PET-OMAD-S+D3(BJ) (machine-learned potential) run on monoclinic ordered Hf0.5Zr0.25Ti0.25S2 [Pm] (remark: doubtful: the cell and its end members may not have kept one structure) finished: mixing enthalpy with respect to P2/m HfZrS4 and P2/m HfTiS4 = 7.191 meV atom⁻¹